When Ba2Au3As in Fmmm is calculated with r2SCAN meta-GGA, the calculated band gap with spin-orbit coupling is 0.00 eV.

When intermetallic Ba4Mg3Zn in Pmm2, no. 25 is calculated with r2SCAN meta-GGA, the formation energy is 0.0 eV per atom.

We ran r2SCAN meta-GGA on intermetallic V4MnAl in C2/m, no. 12 and found that its mean Bader charge (V) is 0.20 e, its mean Bader charge (Mn) is -0.92 e and its mean Bader charge (Al) is 0.11 e.

When MoO12P3Ti in R3c, no. 161 is calculated with r2SCAN+U, the electron density of states mass is 9.7 m_e, the effective density of conduction states at 300 K is 7.6e+20 per cm³, the distance to the next conduction band of its spin is 0.00 eV, the hole density of states mass is 14 m_e, the effective density of valence states at 300 K is 1.3e+21 per cm³ and the distance to the next valence band of its spin is 0.94 eV.